First-principles data

1. orthorhombic CoMn2Si3 (space group Cmmm), +3% uniaxial strain along [100]: r2SCAN longest Co bond length in the first coordination shell 2.541 Å, average lateral strain -0.705 %
2. C16Co3CrNO14 (space group P21/m), at 6 GPa: r2SCAN+rVV10 longest Co bond length in the first coordination shell 1.867 Å, ΔV/V0 -19.76 %
3. orthorhombic PdCo (space group Pmma), -3% biaxial strain in the (001) plane: PBEsol longest Co bond length in the first coordination shell 2.764 Å, out-of-plane strain ε⊥ for the (001) orientation 3.082 %
4. Co3PtNi2 (space group P2/m), +0.75% uniaxial strain along [010]: PBEsol longest Co bond length in the first coordination shell 2.583 Å, average lateral strain -0.197 %
5. orthorhombic Au2NiCo3Mn2N (space group Fmm2), -2.25% biaxial strain in the (001) plane: r2SCAN longest Co bond length in the first coordination shell 2.031 Å, out-of-plane strain ε⊥ for the (001) orientation 2.259 %
6. orthorhombic CoHfGe (space group Pnma), -1.2% biaxial strain in the (001) plane: r2SCAN longest Co bond length in the first coordination shell 2.475 Å, out-of-plane strain ε⊥ for the (001) orientation 1.148 %
7. Ta3VCo2 (space group Fmm2), +1% uniaxial strain along [001]: r2SCAN longest Co bond length in the first coordination shell 2.585 Å, average lateral strain -0.391 %
8. monoclinic Ni5Co (space group P2/m), +1.5% biaxial strain in the (100) plane: PBEsol longest Co bond length in the first coordination shell 2.477 Å, out-of-plane strain ε⊥ for the (100) orientation -1.087 %